ωB97M-V/SMD//B3LYP-D4 predicts that the fifth transition state in the aqueous cleavage of the Ge-N bond of GeF3-NHGe(OH)3 (a cluster model of the oxidised surface of a nitride of Ge) by HF2⁻ (3 further explicit waters, etchant at 1 mol/L, associative path; at this point: 2 H transfers) has a Wiberg bond index (WBI) for the Ge-N bond to the departing group of 0.48, an IAO atomic charge at the Ge centre of 1.82 e and a partial charge on the leaving nitrogen from intrinsic atomic orbital analysis of -0.89 e.